First-principles data

According to r2SCAN, the Mn-Mn pair (Mn on Ru's site) in Ru (space group P63/mmc, No. 194) (96-site supercell, pair separation 2.67 Å, ideal site separation 2.65 Å, 4 common host neighbors, antiparallel spins) (remark: the functionals find different magnetic states; this functional magnetizes the host in some of these cells, perhaps spuriously) has a local magnetic moment on Mn of 3.27 μB.